Computed values

HSE06-D3(BJ)//r2SCAN+rVV10 run on Cl-terminated Si0.5Ge0.5(100)-(2×1) with one Cl per dimer atom, etch step (*Ge)(*Si)(*SiCl)GeCl + Cl2(g) → (*Ge)(*Si)GeCl2 + *SiCl2 (Cl2 breaking the Ge-Si dimer bond), at the reacting Ge, whose initial neighbours Cl, Si, Si and Ge sit at 2.16, 2.41, 2.47 and 2.44 Å, with cleavage of the 2.47 Å bond, lateral cell area 1.22 nm² (remark: a state is metallic, and so sensitive to the k-mesh; its electronic state is in doubt; its k-points omit Γ, so the gap may be too wide; one random arrangement of the alloy) finished: calculated gap of the thin slab with its surface states (at the transition state) = 0.00 eV
HSE06-D3(BJ)//r2SCAN+rVV10 run on adsorbate-free GaP(001)-2×4 with mixed dimers, reaction AsH2C(CH3)3(g) → AsHC(CH3)3* + H* (dissociative adsorption; AsHC(CH3)3 goes to the Ga atom and H to the P atom) at the two atoms of one dimer (bare Ga and bare P), cell area 2.36 nm² (remark: its k-points omit Γ, so the gap may be too wide) finished: calculated gap of the thin slab with its surface states (before the step) = 1.94 eV, highest occupied level of the slab (before the step, relative to vacuum) = -5.05 eV, lowest unoccupied level of the slab (before the step, relative to vacuum) = -3.12 eV, calculated gap of the thin slab with its surface states (at the transition state) = 1.88 eV, calculated gap of the thin slab with its surface states (with the products adsorbed) = 1.92 eV
HSE06-D3(BJ)//r2SCAN+rVV10 run on clean AlN(11-20), neutral Sc atom on Al's site, 1.07 nm² cell (remark: its k-points omit Γ, so the gap may be too wide) finished: calculated gap of the thin slab with its surface states (with Sc in the fifth atomic layer) = 4.77 eV, highest occupied level of the slab (with Sc in the fifth atomic layer, relative to vacuum) = -6.59 eV, lowest unoccupied level of the slab (with Sc in the fifth atomic layer, relative to vacuum) = -1.82 eV
r2SCAN+rVV10 run on α-cristobalite SiO2(101) surface with 4.9 NH2/nm², reaction N-H* + MgCp2 → N-Mg(C5H5)* + CpH (first ligand exchange), cell area 1.63 nm² (remark: the surface is metastable, as it has a lower form) finished: calculated gap of the thin slab with its surface states (before the step) = 5.43 eV, calculated gap of the thin slab with its surface states (after the step, with any gaseous product gone) = 4.43 eV